Calculated properties

Task: estimate the DFT (PBE) result for ZnB2S4 (I-4).
Answer: calculated direct band gap 2.89 eV

Task: estimate the r2SCAN+rVV10 result for pyrite-type CdS2 (Pa-3).
Answer: shear modulus μ 28 GPa and Young modulus 73 GPa

Q: What does DFT (r2SCAN) give for tetragonal CaRh<sub>2</sub>As<sub>2</sub> (I4/mmm, #139)?
A: The volume per atom is 18 Å³ per atom.

Q: What does DFT (PBEsol) give for tetragonal NaLaO<sub>2</sub> (I4<sub>1</sub>/amd, #141)?
A: The formation energy is -2.7 eV/atom.